Calculations on an As–vacancy defect pair (As_Si–Va_O) in low quartz (SiO2) (ground-state structure at each charge state q) with HSE06 (remark: the supercell may bias an open shell's anisotropy; not checked against measurements) yield a lowest principal value of the elastic dipole (positive if it expands the crystal) (charge 0) of -1.9 eV, a middle principal value of the elastic dipole (positive if it expands the crystal) (charge 0) of -1.2 eV and a highest principal value of the elastic dipole (positive if it expands the crystal) (charge 0) of 2.1 eV.